Compound; Symmetry; Method; Remark; Mixing energy relative to LiTaO3 and NaTaO3 in the R-3 structure [meV atom⁻¹]
NaLiTa2O6; R3; LDA; doubtful: it includes the strain energy of another functional's geometry; 8.330